UMnLi2Cl8 (space group P2/m)
functional: HSE
size of the largest magnetic moment inside any manganese atomic sphere: 4.45 Bohr magnetons
size of the largest magnetic moment inside any uranium atomic sphere: 1.84 Bohr magnetons

Ga4MnO8 (space group C2/m)
functional: HSE
size of the largest magnetic moment inside any manganese atomic sphere: 2.63 Bohr magnetons